First-principles data

HSE gives the Y–Ti complex (Y_Al–Ti_Al) in 2H-aluminum nitride (charge -1, spin 1, about Cs symmetry, nucleus: Y with 5 N at 2.12 to 2.80 Å, part of the defect, 3.11 Å from the atom with the most spin) (remark: hardly checked against measurements for such a metal; the isotropic part lacks core polarization) a ⁸⁹Y isotropic hyperfine coupling constant of 1.35 MHz and an anisotropic ⁸⁹Y hyperfine parameter b (A∥ = a + 2b) of -0.43 MHz.

r2SCAN on HSE06 geometries predicts that Cu substituting for Y (Cu_Y) in cubic yttria (charge -1, spin 1/2, on the Y site with 6 O at a mean 2.28 Å, about C1 symmetry, nucleus: Y with 6 O at 2.24 to 2.32 Å, 3.29 Å from the atom with the most spin) (remark: hardly checked against measurements for such a metal; the isotropic part lacks core polarization) has a ⁸⁹Y isotropic hyperfine coupling constant of 1.65 MHz and an anisotropic ⁸⁹Y hyperfine parameter b (A∥ = a + 2b) of -0.18 MHz.

DD-PBE0 on HSE06 geometries gives Y on C's site in C in Fd-3m (charge 0, spin 1/2, about Cs symmetry, nucleus: Y with 12 C at 1.94 to 2.65 Å, part of the defect, 1.94 Å from the atom with the most spin) (remark: hardly checked against measurements for such a metal; the orbital term is left out, and may be large; the isotropic part lacks core polarization) a ⁸⁹Y isotropic hyperfine coupling constant of 9.67 MHz and an anisotropic ⁸⁹Y hyperfine parameter b (A∥ = a + 2b) of -21.6 MHz.

HSE predicts that the Y–N complex (Y_La–N_O) in hexagonal lanthana in No. 164 (charge 0, spin 1/2, on the O site with 6 La at a mean 2.73 Å, about Cs symmetry, nucleus: Y with 6 O at 2.24 to 2.73 Å and 1 N at 2.69 Å, part of the defect, 2.69 Å from the atom with the most spin) (remark: the isotropic part lacks core polarization) has a ⁸⁹Y isotropic hyperfine coupling constant of 3.91 MHz and an anisotropic ⁸⁹Y hyperfine parameter b (A∥ = a + 2b) of -0.53 MHz.